Computed values

BiSnIn2Cu in P3m1 / HISS / DOS within ~0.2 eV of EF 0.405 states/eV per atom